Simulation summary

r²SCAN predicts that Mg on Si's site in 3C-SiC (F-43m) (net spin 2 μB at charge 0 and 1 μB at charge -1) (remark: this method missed its lab check) has a (0/-) level relative to the valence band maximum of 0.55 eV and a (0/-) level's depth below the conduction band minimum of 1.18 eV. r2SCAN with HSE06 band edges gives Mn incorporated on the W sublattice (Mn_{W}) in WO3 (P21/c, no. 14) (remark: less sure for a partly filled d or f shell; the carriers may be the host's own; the host's gap is unsure; this method missed its lab check) a (2-/4-) level relative to the valence band maximum of 2.81 eV and a (2-/4-) level's depth below the conduction band minimum of 0.30 eV.